First-principles data

According to HSE06, Ba3TeSe2 in Immm has a theoretical least direct gap of 2.77 eV, a theoretical band gap with spin-orbit coupling of 2.29 eV and a theoretical least direct gap with spin-orbit coupling of 2.56 eV.

According to r²SCAN+rVV10, MgHg3Cl8 in R-3m has a theoretical least direct gap of 2.56 eV and a theoretical band gap with spin-orbit coupling of 2.51 eV.